Simulation summary

## zincblende indium monophosphide, F in an interstitial position, -1 charge state, excluding phonon scattering by free carriers
PBEsol (partly with r2SCAN force constants) + T-matrix and Boltzmann transport results
remark: the same calculation in r2SCAN missed its lab check on dopants that give free carriers; the defect's scattering is probably a little low
critical defect concentration for a 10% drop in κL at room temperature: 1.1e+19 cm^-3
critical defect concentration for a 50% drop in κL at room temperature: 1.6e+20 cm^-3

## NH_ad on the Si termination of tetragonal MoSi2(112) already bearing N adatoms at an areal density of 9.7 nm⁻², surface cell area 1.24 nm²
rev-vdW-DF2 results
remark: the surface itself rearranges; the layer has a lower arrangement that the search missed; may include a further rebuilding of the surface
nearest-neighbour N_ads–Si_surf distance: 1.75 Å
N–H bond distance in the adsorbate: 1.01 Å

## hexagonal osmium (Os) in #194, isolated [0001] nanowire with a diameter of 0.64 nm, made, temperature 300 K, axial current flow, 10 atoms in the 1D unit cell
PBEsol + non-self-consistent spin-orbit coupling on rescaled r2SCAN geometries results
remark: not checked against measurements; functionals differ widely on its moments; run without spin, though it may be magnetic
ballistic quantum conductance at ΔEF = -0.2 eV: 4.75 G₀
ballistic quantum conductance at ΔEF = -0.1 eV: 5.74 G₀
ballistic quantum conductance at ΔEF = +0.1 eV: 4.88 G₀
ballistic quantum conductance at ΔEF = +0.2 eV: 4.83 G₀

## CH3NH2* dissociation to CH2NH2* + H* on Ni-terminated δ-Ni2Si(100) (cell axes ordered b < a < c)
RPBE//rev-vdW-DF2 results
remark: not checked against measurements
ΔrE for separately adsorbed species: 0.76 eV

## amorphous HfO2 with 6.7 OH/nm², tetrakis(dimethylamido)hafnium adsorbed on a full inhibitor layer of 1,2,4-triazole (bound by triazole + OH* → C2H2N3* + H2O; 4.2 per nm²), less one molecule per cell,, in-plane cell area 1.19 nm², pressure of the gas 10 Pa
transition-state theory on optB88-vdW//r2SCAN+rVV10 results
remark: not checked against measurements; one patch of a glass that a learned potential made; with estimated vibrations
log10 of the equilibrium fractional coverage of the molecular (non-dissociated) precursor state at 250 °C, ignoring its reactions: -9.5

## zinc-blende InAs in F-43m, interstitial H, charge +1, no free-carrier scattering
HSE06 (partly with r2SCAN force constants) + T-matrix and Boltzmann transport results
remark: the same calculation in r2SCAN missed its lab check on dopants that give free carriers; the defect's scattering is probably a little low; rough, as an atom is too loosely held to be harmonic
critical defect concentration for a 10% drop in κL at room temperature: 4.8e+18 cm^-3
critical defect concentration for a 50% drop in κL at room temperature: 9.8e+19 cm^-3

## gas-phase dissociation InH(NMe2)⁻ → In(NMe2) + H⁻
ωB97M-V//ωB97X-D3(BJ) results
remark: not checked against measurements
energy of dissociation at 0 K: 2.02 eV

## orthorhombic disilicon dinitride oxide (Si2N2O) in #36, B-on-Si substitution, charge -1, C1 symmetry, local vibrational mode: the 3rd highest of 3, in a phonon gap
DFT (r2SCAN) results
remark: may lie within the host's longitudinal optical band
fraction of the mode's kinetic energy localized on the defect's B atom: 0.49
largest single-atom fractional contribution to the kinetic energy of the mode among 3 nearby silicon atoms: 0.07
fraction of the mode's kinetic energy on a nearby Si atom (2nd largest contribution among 3 such atoms): 0.07
fraction of the mode's kinetic energy on a nearby Si atom (3rd largest contribution among 3 such atoms): 0.02
modal KE fraction (O neighbour, 1.49 Å from defect B): 0.02

## the reaction CF3CHO* → CF3CO* + H* on Ru(0001)
harmonic transition-state theory on RPBE//rev-vdW-DF2 results
base-10 logarithm of the forward reaction rate constant in s⁻¹ at 200 °C: 12.5
base-10 logarithm of the forward reaction rate constant in s⁻¹ at 300 °C: 12.7
base-10 logarithm of the forward reaction rate constant in s⁻¹ at 400 °C: 12.8
log10 of the backward rate constant in site⁻¹ s⁻¹ at 300 °C and unit coverages: 8.0
log₁₀ of the surface reaction probability per collision from the gas phase at 300 °C: -2.2

## vanadium interstitial in amorphous Ti37Al27C36, starting positions at the largest voids, after relaxation, mean over sites
DFT (r2SCAN) results
remark: this method missed its lab check; a learned potential made the glass; the glass settled further at some sites; single hops understate the barrier to diffusion
migration barrier of the lowest-energy single hop, relative to its starting site: 0.95 eV
solution energy at the transition state of the lowest-barrier hop (bulk V reference): 1.23 eV

## Mo self-diffusion along the coincidence interface of Mo(110) with Ta-terminated WC-type TaN(0001), 15:14 surface unit cells, twist angle 0.4°, in-plane strain in TaN of 1.4% and -0.7%
DFT (PBEsol) results
remark: the same calculation in r2SCAN missed its lab check; an idealized interface
total activation energy for diffusion along [-111]: 4.14 eV
total activation energy for diffusion along [1-12]: 3.86 eV

## c-elemental silicon, Zn-vacancy complex, most stable geometry for each charge state
hybrid DFT (HSE06) results
remark: the spin is unsure; it may have changed its form
ΔEf (q = -2, EF = E_VBM) at a hydrostatic volume change ΔV/V0 = -1.5%: -220 meV
formation enthalpy change of the defect in charge state -2 with uniaxial loading along [110] to -1% strain, preferred orientation, Fermi energy at the valence-band edge: -295 meV

## Cl atom transfer from adsorbed Al(CH3)2ClI to the Al-terminated θ-CuAl2(001) surface, leaving Al(CH3)2I*
optB88-vdW//rev-vdW-DF2 results
remark: this method puts whole depositions too far uphill
ΔrE for separately adsorbed species: 0.01 eV

## thermal ALD of NiAl on Al/Ni-terminated NiAl(110) from Ni(CH2CHCH2)2, then AlH(CH3)2, doses: 10 Pa for 2 s then 100 Pa for 10 s, with 5 s purges
a mean-field microkinetic model on rev-vdW-DF2 (worse than guessing on published processes) results
remark: this model missed its lab check; growth from the precursor alone may be false; the model has no sink for the precursor's carbon, so any that stays limits growth; saturation is unsure, as dense layers rebuild the surface; no growth of NiAl, with solid C favoured; that may be false, as this functional puts deposition too far uphill; not yet steady
net Al atom uptake per ALD cycle at 100 °C: 0.00 atoms/nm²
net Ni atom uptake per ALD cycle at 100 °C: 0.00 atoms/nm²
net Al atom uptake per ALD cycle at 200 °C: 0.019 atoms/nm²
net Ni atom uptake per ALD cycle at 200 °C: 0.0078 atoms/nm²

## InGaZnO4 in a low-density amorphous state at 5.24 g/cm³, Ga atom (with a share of the trapped electrons; neighbours O at 1.88, 1.90 and 1.96 Å; nearest metal Zn at 2.51 Å; 1.62 Å from the defect) at an O vacancy (charge 0; the missing O was bonded to 2 In, 1 Ga and 1 Zn; nearest metals Ga at 1.6 Å, Zn at 1.7 Å, In at 2.5 Å, In at 3.2 Å and Ga at 3.8 Å)
DFT (r2SCAN) results
remark: such values missed their lab check; a learned potential made the glass
⁷¹Ga quadrupole coupling constant (C_Q): -20.6 MHz
η (EFG): 0.60

## Hf0.5Zr0.5O2 (polar orthorhombic Pca2₁) doped with Sc on 6.25% of the cation sublattice and charge-balanced by vacancies on 1.56% of O sites, single-domain (001) epitaxial film at +3% in-plane biaxial strain, single Hf15Zr15Sc2O63 SQS, 1 ∥ long axis, 3 ∥ polarization defined relative to the fluorite phase
r2SCAN+rVV10 results
remark: not checked against measurements
clamped-film piezoelectric coefficient d33,f along the film normal: -6.82 pm/V

## gaseous CoS⁺, quintet, cation of: cobalt monosulfide
ωB97X-D3(BJ) results
q_Hirshfeld(Co): 0.77 e
q_Hirshfeld(S): 0.23 e
Hirshfeld spin population on the Co atom: 2.50
Hirshfeld spin population on the S atom: 1.50

## cubic tantalum(IV) carbide (TaC) in #225, random substitution of carbon by nitrogen, concentration 24% on the carbon sublattice, 12.0 per 100 sites overall
DFT (PBEsol) results
rms displacement u_rms of atoms from their lattice sites: 0.04 Å
largest principal strain against the perfect crystal at equal volume (in any cell, uncertain by up to 2 points): 0.1 %

## In-Ga-Zn oxide (amorphous, 2:1:2 metal atomic ratio), O atom (bonded to 1 In, 1 Ga and 1 Zn; 2.81 Å from the defect) at an O vacancy holding one H (charge -1; as H on metal; the missing O was bonded to 2 In, 1 Ga and 1 Zn; nearest metals Zn at 1.9 Å, In at 2.0 Å, In at 2.5 Å, Ga at 2.6 Å and Zn at 3.2 Å)
HSE06 on r2SCAN geometries results
remark: such values missed their lab check; a learned potential made the glass; metals trap two of the electrons, and in HSE06 such forms are almost never as stable as charge +1
C_Q(¹⁷O): 5.01 MHz

## monoclinic hafnium zirconate (HfZrO4) in #7, O self-interstitial adjacent to an O self-interstitial, polar orthorhombic phase, Hf and Zr in alternate (001) planes, charge -1, spin 1/2, about C1 symmetry, nucleus: O with 1 O at 2.01 Å, 2 Zr at 2.06 to 2.10 Å and 1 Hf at 2.31 Å, part of the defect, 2.01 Å from the atom with the most spin
hybrid DFT (HSE06) results
remark: this charge is never the stable one
principal component of A(¹⁷O) with the smallest absolute value: -24.6 MHz
¹⁷O HFC principal value Aii (second largest in magnitude): -24.7 MHz
largest-magnitude principal value of the ¹⁷O hyperfine tensor: -208 MHz
core-polarization contribution to the ¹⁷O isotropic hyperfine coupling constant: 52.4 MHz

## an isolated pair of neutral He and Mg atoms, lowest electronic state found, spin-unrestricted
scalar-relativistic r2SCAN results
⟨S**2⟩ at r = 0.6 Å: 0.00
⟨S**2⟩ at r = 0.7 Å: 0.00
⟨S**2⟩ at r = 0.8 Å: 0.00
⟨S**2⟩ at r = 0.9 Å: 0.00
⟨S**2⟩ at r = 1 Å: 0.00
⟨S**2⟩ at r = 1.1 Å: 0.00

## AlHF2(a) → AlF2(a) + H(a) on the Mo(110) facet
r2SCAN+rVV10//rev-vdW-DF2 results
remark: this method puts whole depositions too far uphill; a bond is so stretched that an adsorbate may be little more than its pieces
ΔrE for separately adsorbed species: 0.00 eV

## gas-phase reaction Sn(NH2)2(NMe2)2 → Sn(NH2)2(NMe2) + NMe2
PBE0-D3(BJ) results
remark: not checked against measurements
bond dissociation enthalpy at 298 K: 219.8 kJ mol⁻¹
entropy of reaction at 298 K and 1 bar: 198 J/(mol K)

## clean TiN(100) slab, C atom (bonded to 3 H and N; one of 2 alike) of intact adsorbed 1,3-dimethylimidazol-2-ylidene, adsorbate coverage of 0.86 per nm²
r2SCAN on r2SCAN+rVV10 geometries results
remark: the hole is probably overscreened in this small cell
Bader charge of C with the core hole (hole charge included): -0.83 e
gain in QTAIM electron population of the adsorbate due to the core hole (exaggerates the charge transfer): 0.67

## Ru substituting for Al at the asymmetric 35.4° grain boundary (1 -4 1)/(-11 -4 5) (Σ27) in CsCl-type RuAl, lowest arrangement found, 1.77 antisite atoms per nm²
RPBE results
remark: not checked against measurements
mean E_seg per antisite atom (vs. substitutional site in bulk RuAl, negative = bound): -0.71 eV

## amorphous TiO2 with 4.1 OH/nm², reaction O-H* + Mo(NtBu)2(NMe2)2 → O-Mo(NtBu)2(NMe2)* + HNMe2 (Mo(NtBu)2(NMe2)2 = bis(tert-butylimido)bis(dimethylamido)molybdenum), 1.46 nm² supercell
HSE06-D3(BJ)//r2SCAN+rVV10 results
remark: not checked against measurements; one patch of a glass that a learned potential made
reaction energy from the separated reactants to the adsorbed products: -2.47 eV
overall energy change of reaction from isolated reactants to isolated products: -0.78 eV
gaseous product desorption energy: 1.69 eV

## 3C-SiC in F-43m, In on Si's site, charge -1, no free-carrier scattering, 1e20 defects/cm³, 300 K, relaxation-time approximation
HSE06 (partly with r2SCAN force constants) + T-matrix and Boltzmann transport results
remark: the same calculation in r2SCAN missed its lab check on dopants that give free carriers; the defect's scattering is probably a little low; may not be converged in the phonon mesh; from a small supercell, whose images affect the defect strongly
frequency below which phonons carry 50% of the heat: 2.8 THz
phonon MFP at 50% thermal conductivity accumulation: 500 nm

## 2H-molybdenum(IV) selenide, Zn in an interstitial position, chemical potentials referenced to the elemental phases
r2SCAN+rVV10 with HSE06 band edges results
remark: a lower state may be missing; not checked against measurements
energy of defect formation with the Fermi level at the gap centre: 1.55 eV
defect charge state q (EF at midgap): 1 e

## methyl-functionalized amorphous SiO2 (model of SiOCH) with 2.8 Si-CH3/nm² and 1.4 OH/nm², (ethylcyclopentadienyl)(pyrrolyl)ruthenium adsorbed, 1.45 nm² supercell
r2SCAN+rVV10 results
remark: one patch of a glass that a learned potential made; the slab may have a lower form
d_min(N_molecule–H_surface): 1.65 Å
net Bader charge of the adsorbed molecule: 0.07 e

## initially bare amorphous Al2O3, after replacing 2.7 O per nm² by 2 Cl each, reaction O(surface) + 2 HCl(g) → 2 Cl(surface) + H2O(g), 1.11 nm² cell
(RPA+rSE)@PBEsol//r2SCAN+rVV10 results
remark: not checked against measurements; a rebuilt layer, which a real surface needn't reach; one patch of a glass that a learned potential made
average ΔE of reaction over the coverage range from zero to the present coverage: -1.36 eV

## perovskite-phase CaTiO3, (001) film clamped to the lattice of SrMoO3, space group Pmn21, pseudocubic axes a ≤ b
DFT-LDA results
remark: not checked against measurements; the cell is polar, so this may be a frozen ferroelectric's response
point-charge polarization with formal ionic charges: 28.4 μC/cm2

## clean (111) surface of platinum, reaction HfCl4 → HfCl3* + Cl* at a full inhibitor layer of 3-hexyne (bound by hexyne → C6H9* + ½ H2; 3.0 per nm²), less one molecule per cell,, 1.67 nm² supercell
r2SCAN+rVV10 results
remark: not checked against measurements
ΔE‡ relative to the separated reactants: -1.04 eV
reaction barrier from the adsorbed state: 0.47 eV
ETS(inhibited) − ETS(uninhibited), each at its best site: 0.64 eV
reaction energy from the separated reactants to the adsorbed products: -1.14 eV